DFT results

When the (11-20) face of RuNi (P3m1) (thickness t = 5.2 Å) is calculated with DFT-HSE06, the magnetic moment is 1.18 μB per atom. When GdScSi (I4/mmm) is calculated with DFT-HSE06, the magnetic moment is 2.65 μB per atom. We ran DFT-PBEsol on the (001) face of Pt2Ni (I41/amd) (thickness t = 5.7 Å) and found that its magnetic moment is 0.55 μB per atom. When the (110) face of Co3Pt5 (P4/mmm) (thickness t = 5.7 Å) is calculated with DFT-r2SCAN, the magnetic moment is 1.07 μB per atom. When the (110) face of MnFe3 (P4/mmm) (thickness t = 3.9 Å) is calculated with DFT-PBEsol, the magnetic moment is 3.00 μB per atom. We ran DFT-HSE06 on MnBe5Te6 (Cm) and found that its magnetic moment is 0.42 μB per atom. When MgFeF4 (C2/c) is calculated with r²SCAN+rVV10, the magnetic moment is 0.67 μB per atom. We ran DFT-r2SCAN on Ba2LaRuS3O3 (Fmm2) and found that its magnetic moment is 0.30 μB per atom. When the (11-20) face of DyCuSi (P63/mmc) (thickness t = 6.1 Å) is calculated with DFT-PBEsol, the magnetic moment is 1.60 μB per atom. We ran r²SCAN+rVV10 on ε-HFeO2 and found that its magnetic moment is 1.25 μB per atom. When the (101) surface of Fe2CoB2 (P4/mbm) (5.0 Å film) is calculated with DFT-r2SCAN, the magnetic moment is 1.35 μB per atom. We ran DFT-HSE06 on barium cobaltite (BaCoO3) (Cmcm) and found that its magnetic moment is 0.60 μB per atom. When MnFe2Ni (P3m1) is calculated with MS0, the magnetic moment is 2.53 μB per atom. When a (001)-oriented slab of MoRu6 (slab thickness ca. 12 Å, Miller indices {210} in the underlying cubic lattice, Fe substitution at the outermost Ru positions) is calculated with DFT-PBEsol, the magnetic moment is 0.32 μB per atom. When the (100) surface of FePt4Ni3 (I4/mmm) (7.6 Å film) is calculated with DFT-r2SCAN, the magnetic moment is 0.98 μB per atom. We ran EV93 on the (110) face of Rh4Co (I4/m) (thickness t = 12.5 Å) and found that its magnetic moment is 0.64 μB per atom.